crystal  space group  case  method  remark  magnetic moment per atom [μB per atom]  lab value
NiSiO₃  No. 148  ε_[0001] = -1.5%, uniaxial  r2SCAN meta-GGA  -  0.40  -
Ta₂MoVS₈  No. 25  -  r2SCAN+D3(BJ)  -  0.16  -
CsVS2  C2/c  -3% uniaxial strain along [010], other dimensions held  DFT (PBEsol)  -  0.09  -
Nd2AuZnSi2  P-6m2  at 4 GPa  optB88-vdW+U+SOC  -  1.11  -
MnMoS₄  No. 10  -  r2SCAN meta-GGA  -  0.77  -
V₂CoC  No. 160  -  r2SCAN-L  -  0.16  -
MnFe₂S₄  No. 12  -  DFT (PBEsol)  doubtful: the cells may be in different spin or electronic states, so their differences needn't come from the stated change  0.00  -
Ba₂CrSbO₆  No. 225  ε_biax = -0.75% in the (111) plane  DFT (PBEsol)  -  0.30  -
CeScSi  I4/mmm  -2% biaxial strain in the (001) plane  HSE06 hybrid DFT  -  0.64  -
HfCrC  P3m1  -  r2SCAN meta-GGA  -  0.61  -
TaCo2Al  Fm-3m  -2.25% uniaxial strain along [110], other dimensions held  WC  -  0.48  unstrained TaCo2Al (L2_1, Fm-3m): saturation moment per atom = 0.375 μB
MnCo₄Ga₃  No. 166  ε_biax = -3.6% in the (0001) plane  HSE06 hybrid DFT  doubtful: the run may have ended in a false, metastable or unconverged electronic or spin state  1.22  -
Rh₂MnAl  No. 123  -  HSE06 hybrid DFT  -  1.21  -
ScVF6  Fm-3m  -  rSCAN  -  0.25  -
AgNi  No. 221  -  HSE06 hybrid DFT  -  0.11  -
Ce₂O₂S  No. 164  -  SOGGA  -  0.39  -
A15 Fe  Pm-3n  +2.4% biaxial strain in the (001) plane  mTASK  -  2.90  unstrained Fe (bcc, Im-3m): saturation moment per atom = 2.2 μB (0 K)
Co4Ti3Ni  Im-3m  -  r2SCAN meta-GGA  -  0.35  -
PdNiF6  R-3  +2.25% shear strain between [0001] and [11-20]  MN15-L  -  0.25  unstrained PdNiF6 (LiSbF6 type, R-3): saturation moment per atom = 0.177 μB (4.2 K, magnetization vs 1/H)
NaRuF₆  No. 148  ε_biax = -0.5% in the (0001) plane  r2SCAN meta-GGA  -  0.38  -
VSe  No. 194  ε_[0001] = +1%, uniaxial  HSE06 hybrid DFT  not the ground state  1.50  -
CoBi  No. 194  in the CoSb lattice  r2SCAN+rVV10  -  0.00  -
TiFeO3  Amm2  -  mBEEF  -  0.80  -
IrPdO₄  No. 65  -  LDA+SOC  -  0.00  -
inverse spinel Fe₃O₄  -  -  HSE06 hybrid DFT  -  2.00  saturation moment per atom = 0.586 μB (magnetite, 0 K)
FeAl  No. 74  at 6 GPa  r2SCAN meta-GGA  doubtful: the cells may differ in a second way, such as a distortion that only some of them made, so their differences needn't come from the stated change  1.05  -
Y2MnRe3Al4C2  Fmmm  on the lattice of Y2MnFe3Al4C2  DFT (PBEsol)  -  0.09  -
Mn₂C  No. 140  in the Mn₂B lattice  r2SCAN meta-GGA  -  1.30  -
Cu₂AgNi₃O₆  No. 12  -  PBEsol+SOC  -  0.22  -
ordered Co₅Si₀.₅Ge₀.₅  No. 12  -  PBEsol+SOC  -  1.05  -
GdAgGa₂Al  No. 119  -  DFT (PBEsol)  -  1.41  -
EuNiZnAl₂  No. 107  -  DFT (PBEsol)  -  1.36  -